r2SCAN meta-GGA run on GdCu2InO4 [P-3m1] finished: average QTAIM charge of Gd = 2.11 e, average QTAIM charge of Cu = 0.56 e, average QTAIM charge of In = 1.94 e, average QTAIM charge of O = -1.30 e
r²SCAN+rVV10 run on Ba8PtRh2 [C2/m] finished: average QTAIM charge of Ba = 0.68 e, average QTAIM charge of Rh = -1.80 e, average QTAIM charge of Pt = -1.85 e
r2SCAN meta-GGA run on Pd13Pt2 [P-1] finished: average QTAIM charge of Pd = 0.03 e, average QTAIM charge of Pt = -0.19 e
r2SCAN meta-GGA run on FeGe2Sr [P21/m] finished: average QTAIM charge of Sr = 1.35 e, average QTAIM charge of Fe = 0.20 e, average QTAIM charge of Ge = -0.78 e